Calculated properties

[r²SCAN+rVV10 with HSE06 band edges] tetragonal ZrO2(101) with a MgI2(0001) overlayer: valence band offset (MgI2 relative to ZrO2) = 1.34 eV, conduction band offset (MgI2 relative to ZrO2) = -0.216 eV
[r²SCAN+rVV10 with HSE06 band edges] CdCl2(0001) contacted by hexagonal Co(0001), coincidence cell 2 (remark: this method failed a lab check: a barrier's change between two metals on one substrate): Schottky barrier Φ_n = 0.221 eV, Schottky barrier Φ_p = 4.64 eV
[r²SCAN+rVV10] Nb5N6(0001) grown on InSb(111)A: shortest interatomic distance across the interface = 2.50 Å, interface dipole = -0.295 eV
[r²SCAN+rVV10 with HSE06 band edges] BAs(110) contacted by RhTe(10-10) (remark: this method failed a lab check: a barrier's change between two metals on one substrate): Schottky barrier Φ_n = 1.32 eV, Schottky barrier Φ_p = 0.435 eV
[r²SCAN+rVV10] SrF2(110) grown on monoclinic Ga2O3(100): W_sep = 0.727 J/m^2, shortest interatomic distance across the interface = 1.95 Å, interface dipole = -1.56 eV
[r²SCAN+rVV10] Fe4N(110) grown on rhombohedral LaAlO3(11-20), coincidence cell 3: shortest interatomic distance across the interface = 1.93 Å, interface dipole = 0.403 eV
[r²SCAN+rVV10 with HSE06 band edges] PdS2 on MoSe2 (remark: this method failed a lab check: barrier for holes): valence band offset (MoSe2 relative to PdS2) = 0.598 eV
[r²SCAN+rVV10] LaTe(100) grown on MgO(100), coincidence cell 2: shortest interatomic distance across the interface = 3.26 Å, interface dipole = 0.420 eV